Calculated properties

* SrAuSb (P63/mmc), start: HSE06: G0W0 from HSE06 with spin-orbit coupling G0W0 class margin 0.72 eV, signed inversion gap at the G0W0 level (negative when bands are inverted) -0.72 eV, persistent inversion energy in the single-shot GW approximation -0.72 eV
* Ti3VN5 (Cm): r2SCAN largest atom-resolved magnetic moment 0.77 μ_B, saturation magnetic polarisation J_s 0.00 T, modulus of the electron spin polarization P(E_F) 0.00 %, energy by which FM order is favored over the best competing order -31.1 meV per magnetic atom
* InIrTe (P3m1): r²SCAN+rVV10 calculated band gap 0.0 eV
* ZnSnSiO5 (Pnma): r²SCAN+rVV10 E_f -2.2 eV per atom
* In6B (P-1): r2SCAN V/N 24 Å^3/atom
* CoGaNbO6 (Pna21): r²SCAN+U D_calc 4.91 g/cm3, signed distance to the hull of all other phases (positive above) 192 meV atom⁻¹
* Ti8Cr4InSn3 (P-43m), double counting: fixed, bands: pbesol, kelvin: 600: PBEsol+DMFT at 600 K with a fixed double counting proportion of states on the magnetic ions at the poorer edge of the DMFT band gap, defined as 0 if the gap is absent or set by a broad band 0.00 %
* K3RuO3 (P42/mnm): r2SCAN D_calc 3.46 g/cm3, signed distance to the hull of all other phases (positive above) -25 meV atom⁻¹, crystal binding energy relative to isolated atoms 3.87 eV per atom
* Cs3RbPb2Sn2 (Cc), start: r²SCAN: GW (G0W0 from r²SCAN) calculated band gap 1.6 eV
* Hf25Te52 (R-3): rev-vdW-DF2 V/N 31 Å^3/atom
* La2AgIn (Fm-3m): r2SCAN (remark: the magnetic order is undecided) total magnetic moment per atom 0.1 μB/atom
* YPdRuO5 (P21/c): HSE06 largest atom-resolved magnetic moment 1.49 μ_B, saturation magnetic polarisation J_s 0.00 T, energy by which FM order is favored over the best competing order -53 meV per magnetic atom
* CsK2As (Fm-3m): a learned potential, Reuss's bound at 300 K, on a structure that the potential relaxed and DFT didn't bulk modulus in the Reuss approximation at 300 K computed with a machine-learned force field 12.2 GPa
* V6Mo13N20 (P-31m): r2SCAN (remark: the magnetic order is undecided) total magnetic moment per atom 0.0 μB/atom
* MgAu2S2 (I41/a): r²SCAN+rVV10 total magnetic moment per atom 0.0 μB/atom
* Cu2MgMn3O8 (P4332): r²SCAN+rVV10 largest atom-resolved magnetic moment 2.62 μ_B, saturation magnetic polarisation J_s 0.75 T, energy by which FM order is favored over the best competing order 6 meV per magnetic atom; vs expt.: CuMg0.5Mn1.5O4 (alloy, spinel, Fd-3m): saturation moment per atom 0.546 μB (4.2 K, treated at 700 C in N2, cooled very slowly)